1. 4H-SiC in P6_3mc, arsenic substitutional on silicon paired with a fluorine substitutional on carbon, 4H polytype, charge +2, on the C site with 4 Si at 1.89 Å and the Si site with 4 C at 1.89 to 1.90 Å: DFT-r2SCAN (remark: such values missed their lab check) initial-state contribution to the C 1s XPS binding-energy shift from the pristine crystal, averaged over 2 atoms 3.3 Å from the defect centre 1.12 eV, initial-state contribution to the Si 2p XPS binding-energy shift from the pristine crystal, averaged over 2 atoms 3.5 Å from the defect centre 0.72 eV, initial-state contribution to the C 1s XPS binding-energy shift from the pristine crystal, averaged over 2 atoms 3.6 Å from the defect centre 0.72 eV, initial-state C 1s core-level binding energy shift relative to the pristine crystal for an atom 3.7 Å from the defect center 1.06 eV, initial-state Si 2p core-level binding energy shift relative to the pristine crystal for an atom 4.1 Å from the defect center 0.70 eV